Calculations on Mg at the Al position next to Si at the Al position in corundum (Al2O3) (charge +1, spin 1/2, about C1 symmetry, nucleus: Al with 6 O at 1.85 to 1.95 Å, 1.94 Å from the atom with the most spin) with PBEsol on HSE06 geometries yield a ²⁷Al quadrupolar coupling constant of 2.95 MHz and a N↑ − N↓ in the atom's Voronoi cell of -0.003 electrons.
With DFT (r2SCAN), we obtain for bulk BP (F-43m) in which C substitutes for 3.12% of the P (N_C = 1.3×10²¹ cm⁻³) (periodic arrangement of neutral dopant atoms, cell size and shape as in the undoped r2SCAN bulk) (remark: the same calculation in HSE06 missed its lab check) a change in m_opt with SOC relative to without SOC (undoped host, RBA, matched hole density) of 1 %.
Calculations on the reactant complex of the gas-phase ligand exchange SiH2(OCH3)2 + AlH3 → SiH3OCH3 + AlH2(CH3O) (singlet) with ωB97M-V//ωB97X-D3(BJ) (remark: not checked against measurements) yield an enthalpy minus the summed enthalpies of the isolated reactants, all at 298 K of -92.9 kJ/mol.
With DFT (r2SCAN), we obtain for an O atom (bonded to 3 Ga at 1.80 to 1.93 Å) in amorphous Ga-Zn oxide (Ga:Zn = 5:1) (defect-free, quenched sample 7) (remark: such values missed their lab check; a learned potential made the glass) a ¹⁷O QCC (C_Q) of 5.59 MHz and a η (EFG) of 0.34.
Calculations on an unsupported 6-cation-layer (111) slab cleaved from ferroelectric o-HfO2 (Pca21) (polar axis c, with 1 × (OH⁻ added on the positive face and H⁺ added on the negative face), doped with 1 Ti for Hf per 45 Å² cell, dopants in the middle layers) with LDA on r2SCAN+rVV10 geometries (remark: not checked against measurements) yield a solution energy relative to rutile TiO2 and monoclinic HfO2 of 0.365 eV per Ti.
With RPBE//rev-vdW-DF2, we obtain for the reaction AlH(CH3)2* → AlH(CH3)* + CH3* on Al/Ni-terminated NiAl(110) precovered with 2.4 acac per nm² (1.64 nm² cell, acac: acetylacetonate) a transition-state energy relative to the separately adsorbed products of 0.64 eV and a saddle-point energy with respect to the gaseous reactant of 0.16 eV.
With HSE06 ΔSCF on r2SCAN+rVV10 geometries, we obtain for a surface O atom (bonded to Si, and to Mo of the adsorbate; accepting an H bond from N; level with the adsorbate-free surface's top heavy atom) beside intact adsorbed MoF6 on Si3N4(0001) (β phase, OH: 6.0 nm⁻², NH: 6.0 nm⁻²) (0.67 nm⁻² coverage) (remark: its lab check passed, but had no case like this; the surface is metastable, as it has a lower form; a bond of the surface opens) an O 1s BE (vs. E_vac of the adsorbate-free surface, one-point calibration to experiment) of 537.22 eV.
Calculations on the gas-phase ion-pair formation e⁻ + Ge(OEt)2 → Ge(OEt)⁺ + OEt⁻ + e⁻ with CCSD(T)//ωB97X-D3(BJ) (remark: not checked against measurements) yield a minimum energy thermochemically required for the reaction at 0 K of 8.76 eV.